Pt7Cu2 [P-31m], Au substituting for Cu, 1 in 6 / TM (remark: doubtful: it includes the strain energy of another functional's geometry) / substitution energy: 0.57 eV
RhCo2Pt [No. 119], (100) slab, thickness t = 7.4 Å / r2SCAN+rVV10 / density of states within about 0.2 eV of the Fermi level: 0.933 states/eV per atom / spin polarisation near the Fermi level: -50.03 % / largest spin moment on one atom: 2.203 μB
MgY2F8 [No. 12], (001) slab, thickness t = 4.3 Å / DFT (PBEsol) / surface energy: 0.34 J/m²
Be8PO7 [No. 9], mid pair / HSE06 hybrid DFT / calculated widest gap near the Fermi level: 3.959 eV / calculated gap between filled and empty levels: 1.859 eV / net spin moment of the cell: 2 μB / largest spin moment on one atom: 0.324 μB
ReMoNb2Se8 [Pmm2], neutral Re-on-Se antisite (site 2 of 4), 24-atom simulation cell, with respect to the elemental phases / optB88-vdW (remark: doubtful: it includes the strain energy of another functional's geometry) / defect formation energy: 4.14 eV
LaIrZn, (11-20) film, about 11 Å thick, with Co for the outermost Ir / HSE03 (remark: doubtful: this k-mesh is coarse for a metal) / work function: 3.13 eV
MgHf2In3 [P4/mmm], (110) surface, 6.6 Å film / vdW-DF3-opt1 / work function: 4.14 eV
SrGaF5 [No. 15], O incorporated on the F sublattice (O_{F}) (site 3 of 3), on 1 of 20 sublattice sites / DD-RSH-CAM (remark: doubtful) / calculated widest gap near the Fermi level: 9.456 eV
TaPt2, film with its surfaces parallel to the (001) planes, ≈10 Å thick, Pt → Ag substitution at the outermost Pt sites / r2SCAN meta-GGA / density of states within about 0.2 eV of the Fermi level: 0.690 states/eV per atom
chalcopyrite ZnGeP2 [No. 122], Bi incorporated on the Ge sublattice (Bi_{Ge}), on 1 of 16 sublattice sites / r2SCAN meta-GGA / lattice constant a: 5.470 Å / lattice constant c: 10.80 Å / mean distance from the doped site to its 4 nearest neighbours: 2.639 Å / change in volume per atom: 1.537 %
hexagonal CdSe, (10-10) slab, thickness t = 11.2 Å / HSE06@PBE / electron affinity: 4.34 eV [measured: CdSe (wurtzite, P63mc): electron affinity 4.95 eV (300 K)]
Ta2Co [No. 140], Au incorporated on the Co sublattice (Au_{Co}), on 1 of 8 sublattice sites / DFT-LDA (remark: doubtful: it includes the strain energy of another functional's geometry) / substitution energy: 1.17 eV
Ti2Ni [I4/mmm] / r2SCAN meta-GGA / density of states within about 0.2 eV of the Fermi level: 0.703 states/eV per atom / mean Fermi velocity: 3.726 10⁵ m/s
AuAl8 [No. 139], (001) slab, thickness t = 4.0 Å / HSE06 hybrid DFT / calculated band gap: 0.00 eV
Ag5Al2 [No. 166] / MACE-MPA-0 (machine-learned potential) / energy of formation: -0.03 eV per atom
Mo2Pd10CuAg3 [No. 38] / HSE06 hybrid DFT (remark: doubtful: it includes the strain energy of another functional's geometry) / energy of formation: -0.08 eV per atom